Compound, Symmetry, System, Functional, Result
K4H4TeSSe2, "Cm, no. 8", -, DFT-HSE06, electron effective mass 0.37 m_0
Li2RbCsTe2, "P4mm, no. 99", -, optB88-vdW, calculated energy gap 2.17 eV
Al2Ga2BN5, "R3m, no. 160", -, DFT-r2SCAN, calculated Eg^dir 3.209 eV
K6B2AsP3, "P1, no. 1", -, BEEF-vdW, average volume per atom 30.8 Å³/atom
MgSc2Zr, P4/mmm, -, DFT-r2SCAN, average volume per atom 23.8 Å³/atom
Nb5Ta2Ti, "I4/mmm, no. 139", at the lattice parameters of TiTa2W5, WC, average DOS within approximately ±0.2 eV of the Fermi level 1.408 states/eV per atom
GaAl2As3, P3m1, +1% biaxial strain in the (10-10) plane, DFT-r2SCAN, c-axis lattice parameter 9.922 Å; crystallographic density Dx 4.165 g/cm3; mean nearest-neighbour distance 2.460 Å; shortest As–neighbor distance in the first coordination shell 2.458 Å; distance from As to its farthest first-shell neighbor 2.478 Å; lattice strain Δd/d0 of the (10-10) planes -0.588 %
Mo5Nb, "Cmmm, no. 65", at the lattice parameters of VMo5, HISS, calculated energy gap 0.00 eV